## VN(001)/P4mm-PbTiO$_{3}$(001)/VN(001) capacitor under short-circuit boundary conditions, 17 cation planes thick, ending in TiO2, rock-salt VN strained to fit the film, abrupt single-domain model, at the interface that the polarization points toward
r²SCAN+rVV10 results
remark: not checked against measurements; the electrode is strained by up to 5.3%
N$_{contacts}$/A for Ti(film)–V(electrode): 26.6 per nm²
shortest Ti(film)–V(electrode) distance: 2.74 angstrom
average Ti–V contact length (Ti in the film, V in the electrode): 2.74 angstrom